At the rVV10 level, the point defect S_{Cl} in SrH₄O₂Cl₂ (C2/c, monoclinic) (on 1 of 8 sublattice sites) shows a total spin moment per cell of 1 μB and a maximum spin magnetic moment on a single atom of 0.490 μB. According to r2SCAN meta-GGA, Pt substituting for Ni (site 1 of 3) in Mg3Ni5O8 (R-3m) (1 in 10) (remark: not the ground state) has a total spin moment per cell of 18 μB and a maximum spin magnetic moment on a single atom of 1.692 μB. At the PBE0 level, Sn substituting for Bi in Ba2SrNBi (P2/m) (1 in 6) shows a total spin moment per cell of 1 μB and a maximum spin magnetic moment on a single atom of 0.366 μB. According to HSE06 hybrid DFT, the point defect Y_{Ba} (site 1 of 2) in BaTiO₃ (barium metatitanate) (C222₁, orthorhombic) (on 1 of 6 sublattice sites) (remark: doubtful) has a total spin moment per cell of 0.500 μB and a maximum spin magnetic moment on a single atom of 0.328 μB. At the r2SCAN meta-GGA level, the point defect Pd_{Ni} in Mg₃NiO₄ (Pm3̄m, cubic) (on 1 of 8 sublattice sites) shows a total spin moment per cell of 0.000 μB and a maximum spin magnetic moment on a single atom of 1.574 μB. According to PBE0, the point defect P_{O} (next to 2 Ca and 4 Sr) in Sr₃CaO₄ (Cmmm, orthorhombic) (on 1 of 16 sublattice sites) has a total spin moment per cell of 1 μB and a maximum spin magnetic moment on a single atom of 0.580 μB. At the TPSS level, a neutral Ga-on-Te antisite in MgGaAlSe3Te (P1) (35-atom cell) shows a total spin moment per cell of 1 μB and a maximum spin magnetic moment on a single atom of 0.204 μB. According to r2SCAN meta-GGA, the point defect P_{O} (next to 1 Mn and 2 Ti) in TiMnO₄ (P2₁/c, monoclinic) (on 1 of 24 sublattice sites) has a total spin moment per cell of 1 μB and a maximum spin magnetic moment on a single atom of 3.367 μB. At the r2SCAN meta-GGA level, the point defect P_{Co}× in BaCo₂P₂O₈ (R3̄, rhombohedral) (52-atom simulation cell) shows a total spin moment per cell of 20 μB and a maximum spin magnetic moment on a single atom of 2.578 μB. At the r2SCAN meta-GGA level, the point defect V_{Sn}× in Ba₂SnTe₃ (P3̄m1, trigonal) (24-atom simulation cell) shows a total spin moment per cell of 2 μB and a maximum spin magnetic moment on a single atom of 0.156 μB. According to r2SCAN meta-GGA, the point defect V_{Zn}× in BaZnCr₂O₈ (R3̄, rhombohedral) (48-atom simulation cell) has a total spin moment per cell of 2 μB and a maximum spin magnetic moment on a single atom of 0.111 μB. At the GAM level, the point defect V_{Sb}× in In₅Ga₃P₆Sb₂ (Fmm2, orthorhombic) (32-atom simulation cell) (remark: doubtful: the moment doesn't fit the electron count, so bands are partly filled on this k-mesh) shows a total spin moment per cell of 0.734 μB and a maximum spin magnetic moment on a single atom of 0.109 μB. According to SCAN+rVV10, a neutral Hf vacancy (site 2 of 2) in Hf2TiGeO8 (P2) (36-atom cell) has a total spin moment per cell of 4 μB and a maximum spin magnetic moment on a single atom of 1.036 μB. At the HLE16 level, Ba substituting for Ac in RbNa2AcI6 (R3) (1 in 4) shows a total spin moment per cell of 1.002 μB and a maximum spin magnetic moment on a single atom of 0.145 μB. According to DFT (PBEsol), the point defect Y_{Hf} in HfNb₃O₆ (R3̄, rhombohedral) (on 1 of 4 sublattice sites) (remark: doubtful: the moment doesn't fit the electron count, so bands are partly filled on this k-mesh) has a total spin moment per cell of 0.720 μB and a maximum spin magnetic moment on a single atom of 0.042 μB. At the TM level, the point defect V_{O}× (6-fold site) in Ba₃Y₂MoO₉ (P3̄m1, trigonal) (30-atom simulation cell) shows a total spin moment per cell of 1.924 μB and a maximum spin magnetic moment on a single atom of 0.536 μB.